DFT results

LAK with a full core hole on r2SCAN geometries run on low-density amorphous structure of InGaZnO4 at 5.53 grams per cubic centimetre, mean spectrum of 64 random O atoms, defect-free, 1 eV broadening, energy scale calibrated to ZnO's measured peak (remark: such values missed their lab check; a learned potential made the glass) finished: rising-edge energy at 0.25 Mb in the O K-edge absorption spectrum = 531.89 eV, O K-edge XAS centroid (528–548 eV) = 538.50 eV, photon energy at the only peak of the oxygen K-edge X-ray absorption spectrum = 534.2 eV